Calculated properties

When the gas-phase ion-pair formation e⁻ + NbCl4(OiPr) → NbCl4⁻ + OiPr⁺ (rearranged) + e⁻ is calculated with r2SCAN-D4//ωB97X-D3(BJ) (remark: not checked against measurements), the minimum energy thermochemically required for the reaction at 0 K is 6.69 eV.
When the gas-phase ion-pair formation e⁻ + WO2(OtBu)2 → WO2(OtBu)⁻ + OtBu⁺ (rearranged) + e⁻ is calculated with PBE0-D3(BJ)//ωB97X-D3(BJ) (remark: not checked against measurements), the minimum energy thermochemically required for the reaction at 0 K is 8.74 eV.
We ran CCSD(T)//ωB97X-D3(BJ) on dissociative electron attachment to Mo(CO)(NH₃) in the gas phase with products Mo(NH₃)⁻ (as loosely held pieces) and CO (remark: not checked against measurements) and found that its minimum energy thermochemically required for the reaction at 0 K is 0.62 eV.
We ran CCSD(T)//ωB97X-D3(BJ) on the gas-phase dissociative electron attachment e⁻ + Mo(EtCp)H2 → MoH2⁻ + EtCp (remark: not checked against measurements) and found that its minimum energy thermochemically required for the reaction at 0 K is 2.55 eV.
When the gas-phase dissociative electron attachment e⁻ + Mg(NH2)(NHtBu) → Mg(NH2) + NHtBu⁻ is calculated with PBE0-D3(BJ)//ωB97X-D3(BJ) (remark: not checked against measurements), the minimum energy thermochemically required for the reaction at 0 K is 2.51 eV.
When the gas-phase dissociative electron attachment e⁻ + SnF(hmds) → Sn(hmds)⁻ + F (hmds: bis(trimethylsilyl)amido) is calculated with r2SCAN-D4//ωB97X-D3(BJ) (remark: not checked against measurements), the minimum energy thermochemically required for the reaction at 0 K is 4.06 eV.
When the gas-phase dissociative electron attachment e⁻ + Cr(C2Me2)(CO)4 → Cr(CO)4⁻ + MeC≡CMe (C2Me2: 2-butyne) is calculated with PBE0-D3(BJ)//ωB97X-D3(BJ) (remark: not checked against measurements), the minimum energy thermochemically required for the reaction at 0 K is 0.32 eV.
When the gas-phase ion-pair formation e⁻ + SnMe3(NMe2) → SnMe3⁻ + NMe2⁺ (rearranged) + e⁻ is calculated with ωB97M-V//ωB97X-D3(BJ) (remark: not checked against measurements), the minimum energy thermochemically required for the reaction at 0 K is 6.91 eV.